DFT results

HSE06 hybrid DFT gives tetragonal NaAuF4 in P4/mcc a calculated VBM–CBM gap of 4.1 eV.
r2SCAN+rVV10 predicts that CsPt2Se3 in R-3m has an E_f of -0.8 eV per atom.